Formula  Space group  Case  lab value  Functional  Remark  Result
Ti5Ir3  P4/mmm  -  -  DFT-r2SCAN  -  bulk modulus 201 GPa
chalcopyrite AgGaSe2  I-42d  -  band gap 1.8 eV  DD-RSH-CAM with spin-orbit coupling  -  computed band gap 1.82 eV
CaAs2O6  P6_3/mcm  -  -  DFT-r2SCAN  -  net magnetic moment 0.00 μB per atom
Sr3Cu2In3  C2/m  -  -  DFT-r2SCAN  -  density 5.42 g/cm³; energy above competing phases 49 meV/atom; cohesive energy 2.92 eV/atom; states at Fermi level 0.48 per eV per atom
AgHg2GaS4  Pmn2_1  -  -  r2SCAN+rVV10  -  net magnetic moment 0.00 μB per atom
Ag2BeSnSeS3  Cm  -  -  DFT-HSE06  -  computed least direct gap 1.22 eV
CaIrGa3  Pm-3m  (110) face  -  DFT-r2SCAN  -  surface energy 1.13 J/m²
CaPd3Si2  C2/m  -  -  DFT-r2SCAN  -  formation energy -0.79 eV per atom
Ba4VN4  P-1  (110) face  -  r2SCAN+rVV10  perhaps lowered by a distortion  surface energy 0.59 J/m²
Ag2HgSiSe4  I-42m  interstitial Ni  -  r2SCAN+rVV10, against HSE06's band edges  -  defect's donor level, below the conduction-band bottom 0.35 eV; defect's deepest level, from the nearer band edge 0.45 eV
BiMg4Ga7Sn4N16  I-4  -  -  HSE06 with spin-orbit coupling  -  share of Rashba's pattern in the conduction edge's spins in HSE06 0.00 %; valley splitting of the valence edge in HSE06 0.000 meV; excess of the least direct gap over the band gap with spin-orbit coupling in HSE06 1.41 eV
ScWTc2  Fm-3m  (110) surface  -  RPBE  -  adsorption energy of H by RPBE -0.81 eV; adsorption energy of S by RPBE -3.15 eV; adsorption energy of H less that of S by RPBE 2.34 eV
hübnerite (MnWO4)  -  start: HSE06  -  spin-polarised G0W0 from HSE06  -  margin from the conduction edge up to the lowest empty d level by G0W0 from HSE06 0.00 eV
Ga7Ru(BF4)8  P1  -  -  r2SCAN0  -  volume 14.8 Å³ per atom
Ti7VS24  Cm  -  -  r2SCAN+rVV10  the magnetic order is undecided  net magnetic moment 0.03 μB per atom
HfNb5C4  C2/m  -  -  DFT-r2SCAN  -  bulk modulus 234 GPa